First-principles data

Compound	Case	Theory	Remark	Result
amorphous InGaZnO4 of low density (4.75 g/cm³)	O atom (neighbours Ga at 1.83 Å (which has 4 O), Zn at 2.00 Å (4 O), In at 2.08 Å (5 O)), defect-free, quenched sample 1	r²SCAN ΔSCF	not checked against measurements; a learned potential made the glass	XPS chemical shift ΔEb of the O 1s level relative to its mean in the defect-free film -0.33 eV
(101) surface of α-cristobalite SiO₂ with a single-silanol density of 4.9 nm⁻²	O atom (in ClH2OSi; bonded to H and Si; accepting an H bond from O, donating an H bond to O) of the adsorbed product of the step O-SiHCl2* + H2O → O-SiHCl(OH)* + HCl (earlier: SiHCl3 binds at O-H and loses Cl as HCl), areal coverage of 0.61 per square nanometer	PBEsol ΔSCF on r²SCAN+rVV10 geometries	not checked against measurements; the product may have lower forms	O 1s chemical shift referenced to the oxygen atom bonded to 2 H in the free H₂O molecule -1.46 eV